G0W0@ωB97X-D3(BJ)//ωB97X-D3(BJ) gives gaseous BeCl2 (name: beryllium dichloride) a binding energy of occupied level 1, counted from the highest, with levels of like energy grouped of 12.4 eV.
HSE06 ΔSCF on r²SCAN+rVV10 geometries predicts that a Ru atom (bonded to 10 C, and to Si of the surface) of intact adsorbed RuCp2 on β-Si3N4 (10-10) surface without adsorbates (coverage 0.76 per nm²) (remark: its lab check passed, but had no case like this; its calibration, in a metal, may not carry over; less sure, as electrons probably drifted into a level that the hole pulls down; less sure for a transition metal in a compound) has a Ru 3d5/2 binding energy (referenced to the vacuum level of the adsorbate-free surface, calibrated to one measured line) of 287.99 eV.
r²SCAN + one-dimensional multiphonon theory with HSE06 coupling predicts that Mo_Ti in rutile (titanium(IV) oxide) (net spin 1 μB at charge +1 and 2 μB at charge 0) (remark: depends on the cell's size; from an extrapolated curve; other routes probably dominate; such values missed their lab check badly, and real capture can be far faster) has a direct non-radiative multiphonon capture cross-section for electrons at 300 K, defect initially in charge state +1 of 1.5e-17 cm².
DFT (PBEsol) gives perovskite KTaO3 ((111) film at -2% biaxial strain, space group R-3m, pseudocubic axes a ≤ b ≤ c, single domain at 0 K and fixed strain) (remark: the same calculation in r2SCAN+rVV10 missed its lab check; the soft mode is very sensitive to the pseudopotentials) a large-signal εr (E ⊥ film plane, ±1 MV/cm) of 145, an out-of-plane polarization change ΔP⊥ under an applied field of 1 MV/cm of 12.79 μC/cm2 and an out-of-plane energy storage density at 1 MV/cm of 5.80 J/cm³.
ωB97M-V//PBE0-D3(BJ) gives the gas-phase reaction HfI3 → HfI2 + I (remark: not checked against measurements; spin-contaminated) a heat of reaction, ΔH, at 298 K of 329.8 kJ/mol.
PBE0-D3(BJ)//ωB97X-D3(BJ) predicts that the gas-phase oxidative addition Ir(C2H4)Cp + N2H4 → Ir(C2H4)(NH2)2Cp (remark: the same calculation in ωB97M-V missed its lab check on transition metals' reaction enthalpies) has a reaction enthalpy ΔHr (298 K) of -155.1 kJ/mol.
r²SCAN on HSE06 geometries predicts that Sb_N in aluminium nitride (charge +2, spin 1, about Cs symmetry, nucleus: N with 4 Al at 1.85 to 1.92 Å, 3.15 Å from the atom with the most spin, mean of 2 alike) (remark: in a test radical the isotropic part was over 25% off the all-electron value) has an isotropic part of the nitrogen-14 hyperfine tensor of 7.63 MHz and a ¹⁴N anisotropic hyperfine constant b (A∥ = a + 2b) of 2.72 MHz.
ωB97X-D3(BJ) gives gaseous RhH(GeH3)Cp(CO) a μ of 2.96 D.
HISS gives H_i in boron nitride (F-43m, cubic) (net spin 1 μB at charge 0 and 0 μB at charge -1, in a metastable form at charge 0) (remark: such values missed their lab check) an Eem for electron capture at q = 0 (vertical, if radiative) of 1.03 eV, an optical ionization energy (vertical) for electron detrapping from charge -1 of 4.52 eV, a vertical emission energy for recombination of a valence band hole with the defect in charge state -1 of 2.13 eV and a vertical optical ionization energy, hole to the valence band, initial charge state 0 of 5.62 eV.
hybrid DFT (HSE06) gives the Y_Hf-Ta_Hf complex in ordered Hf0.5Zr0.5O2 (Pc, monoclinic) (an ordered alloy, in its lowest form at each charge) (remark: the supercell may bias an open shell's anisotropy; not checked against measurements) a ΔE^f (q = -1, EF = Ev, hydrostatic, ΔV/V0 = -1.5%) of 108 meV, a ΔE^f (q = -1, EF = Ev, hydrostatic, ΔV/V0 = +1.5%) of -96 meV, a formation enthalpy change of the defect in charge state -1 with -2% equibiaxial strain in the (001) plane, Fermi energy at the valence-band edge of 148 meV, a formation enthalpy change of the defect in charge state -1 with +2% equibiaxial strain in the (001) plane, Fermi energy at the valence-band edge of -141 meV, a ΔEf (q = -1, EF = E_VBM) at -1% strain under uniaxial stress along [100] of 2 meV and a ΔEf (q = -1, EF = E_VBM) at +1% strain under uniaxial stress along [100] of -1 meV.
PBEsol on HSE06 geometries predicts that Be on Hf's site in monoclinic HfO2 (P21/c) (charge -1, spin 1/2, about C1 symmetry, nucleus: Hf with 7 O at 2.03 to 2.20 Å, 2.19 Å from the atom with the most spin) (remark: this charge is never the stable one; the isotropic part lacks core polarization) has a Hf-177 isotropic HFCC of -17.5 MHz and a ¹⁷⁷Hf anisotropic hyperfine parameter b (A∥ = a + 2b) of -0.63 MHz.
RPBE//r²SCAN+rVV10 predicts that the etch step (*O)SiF3 + HF(g) + HF(g) → *OH + HF(g) + SiF4(g) (HF breaking the last Si-O back bond, with a second HF as the proton's relay; once the site has reacted with 2 HF) on α-cristobalite SiO2(101) with 4.9 NH2 per nm² (1.63 nm² cell) (remark: not checked against measurements; a proton is already shared or passed in the adsorbed state; other bonds change too; the surface is metastable, as it has a lower form) has a simultaneous adsorption energy of both reactant molecules (below zero when bound) of -0.69 eV.
r²SCAN+rVV10 gives a freestanding (-111)-oriented monoclinic ZrO2 (P21/c) thin film with a thickness of 6 cation layers (2×1 cell, bare, doped with 2 Al for Zr and 1 O vacancy per 89 Å² cell, dopants in the middle layers) (remark: not checked against measurements) a mean change on doping in the bond vectors of cation layer 1, counted from the surface, mean of both faces of 0.04 Å, a mean change on doping in the bond vectors of cation layer 2, counted from the surface, mean of both faces of 0.07 Å and a mean change on doping in the bond vectors of cation layer 3, counted from the surface, mean of both faces of 0.20 Å.
G0W0@ωB97X-D3(BJ)//ωB97X-D3(BJ) predicts that gaseous Cu(dmap)2 (name: bis(1-dimethylamino-2-propoxo)copper) (remark: not checked against measurements) has a binding energy of occupied level 1, counted from the highest, with levels of like energy grouped of 7.4 eV, a binding energy of occupied level 2, counted from the highest, with levels of like energy grouped of 7.9 eV, a binding energy of occupied level 3, counted from the highest, with levels of like energy grouped of 8.1 eV, a binding energy of occupied level 4, counted from the highest, with levels of like energy grouped of 8.6 eV, a binding energy of occupied level 5, counted from the highest, with levels of like energy grouped of 9.1 eV and a binding energy of occupied level 6, counted from the highest, with levels of like energy grouped of 9.2 eV.
r²SCAN with HSE06 band edges gives Ti_i in cubic scandium sesquioxide (Ia-3, cubic) (with the pure elements as reservoirs) (remark: a lower state may be missing; an unsure finite-size correction; not checked against measurements) a defect formation energy E^f for a mid-gap Fermi level of 0.34 eV and a preferred defect charge q with the electron chemical potential at mid-gap of 3 e.
optB88-vdW on rev-vdW-DF2 geometries predicts that an ordered monolayer of the carboxylic acid C5H10O2 (R-COOH → RCOO* + ½ H2, R = butyl) on bare WC(0001), ending in W (5.47 molecules per nm², 2 per cell) (remark: this kind of calculation missed its lab check; such changes were mostly too negative; noisy by about 0.05 eV; a carboxylate has bent over, and binds through its carbon too) has a work function shift ΔΦ on coating of -1.18 eV.